Computed values

Formula; Space group; Functional; V/N [Å³/atom]
NaSrP; P-62m; HSEsol; 24.7
CsMnCu₃As₂; No. 11; r2SCAN+rVV10; 19.8
La₂Nb₂N₅F; No. 8; r2SCANh; 13.7
Ag₂HgSiS₄; No. 121; r2SCAN; 22.4